Crystal	System	Functional	Remark	Result
solid Pd(C8H8NO)2 (C8H8NO has SMILES CC([O-])=Cc1ccccn1)	P21/c molecular crystal with 2 formula units in the primitive unit cell	r2SCAN-D4//rev-vdW-DF2	the same calculation in rev-vdW-DF2 missed its lab check on differences between like compounds; melting and decomposition are ignored; this method overstates metal-organics' vapor pressures, on average over tenfold	decadic logarithm of the saturation pressure p_sat in Pa at 25 °C -6.9; decadic logarithm of the saturation pressure p_sat in Pa at 150 °C 0.4; decadic logarithm of the saturation pressure p_sat in Pa at 200 °C 2.3; decadic logarithm of the saturation pressure p_sat in Pa at 250 °C 3.7; temperature at which the vapour pressure of the solid reaches 1 Torr 469 K
solid Al2(C4H7O3)2(Me)4 (C4H7O3 has SMILES COC(=O)C(C)[O-])	molecular crystal, space group P21/c, Z = 2 in the primitive cell, hypothetical structure based on the Ga analogue	rev-vdW-DF2	this method missed its lab check on differences between like compounds; melting and decomposition are ignored; this method overstates metal-organics' vapor pressures, on average over tenfold; this functional's sublimation energies depend on the pseudopotentials	decadic logarithm of the saturation pressure p_sat in Pa at 25 °C -5.3; decadic logarithm of the saturation pressure p_sat in Pa at 100 °C -0.3; decadic logarithm of the saturation pressure p_sat in Pa at 150 °C 2.0; decadic logarithm of the saturation pressure p_sat in Pa at 200 °C 3.8; temperature at which the vapour pressure of the solid reaches 1 Torr 427 K
Mo₂Cl₁₀(cr)	Pnma molecular crystal, 4 f.u. per primitive cell	rev-vdW-DF2	this method missed its lab check on differences between like compounds; melting and decomposition are ignored; the crystal's vibrations may need more k-points; the crystal's electronic state is unsure; this functional's sublimation energies depend on the pseudopotentials	decadic logarithm of the saturation pressure p_sat in Pa at 25 °C -1.6; decadic logarithm of the saturation pressure p_sat in Pa at 50 °C -0.3; decadic logarithm of the saturation pressure p_sat in Pa at 100 °C 1.7; decadic logarithm of the saturation pressure p_sat in Pa at 150 °C 3.3; temperature at which the vapour pressure of the solid reaches 1 Torr 384 K
Al(C₄H₁₀O)Cl₃ (solid, SMILES for C₄H₁₀O: CCOCC)	P21/c molecular crystal with 4 formula units in the primitive unit cell	r2SCAN+rVV10//rev-vdW-DF2	the same calculation in rev-vdW-DF2 missed its lab check on differences between like compounds; melting and decomposition are ignored	decadic logarithm of the saturation pressure p_sat in Pa at 25 °C -1.2; decadic logarithm of the saturation pressure p_sat in Pa at 50 °C 0.1; decadic logarithm of the saturation pressure p_sat in Pa at 100 °C 2.2; decadic logarithm of the saturation pressure p_sat in Pa at 150 °C 3.7; temperature at which the vapour pressure of the solid reaches 1 Torr 372 K